Calculated properties

r²SCAN+rVV10 run on rhombohedral perovskite cesium germanium trichloride finished: formation energy = -1.60 eV/atom
r2SCAN run on SnTb3LiTe3 (space group Pm-3m) finished: density = 6.93 g/cm³, energy above competing phases = -16 meV/atom, states at Fermi level = 0.04 per eV per atom
r2SCAN run on SrY2O4 (space group Pnma) finished: density = 5.35 g/cm³, energy above competing phases = -11 meV/atom, cohesive energy = 6.68 eV/atom; vs measured: density = 5.28 g/cm³ (ceramic, 298 K, bulk density of sintered sample, 98.8% dense)
r²SCAN+rVV10, for the best-conducting or the mean polarisation run on NaCaIn2Se4 (space group I-4m2) finished: energy of the lowest plasmon for the best-conducting or the mean polarisation = 1.17 eV
r²SCAN, at 0 K, by one route run on NbScMg2O6 (space group R3) finished: spontaneous polarisation = 88.6 μC/cm²
r2SCAN run on Ga2K2As2O7 (space group P-3m1) finished: electronic permittivity by r2SCAN = 2.85
r²SCAN, for the best-conducting or the mean polarisation run on Bi3Sr4Te (space group Pm-3m) finished: energy of the lowest plasmon for the best-conducting or the mean polarisation = 9.50 eV
r²SCAN, of the electrons alone, at long wavelengths run on RbLuF4 (space group Cmcm) finished: refractive index = 1.403, birefringence = 0.008
r2SCAN run on AuCu3-type Pd3Y finished: shear modulus = 58 GPa, Young's modulus = 153 GPa
r²SCAN+rVV10 run on Zn3CuTe3Br (space group R3m) finished: net magnetic moment = 0.00 μB/atom
r2SCAN run on tantala (Ta2O5) (space group Cmmm) finished: formation energy = -3.08 eV/atom; vs measured: Ta2O5 (phase not stated): formation enthalpy = -2048 kJ/mol, or -3.032 eV/atom (298 K)
r2SCAN run on AlAcSrO4 (space group Cmcm) finished: volume = 13.3 Å³/atom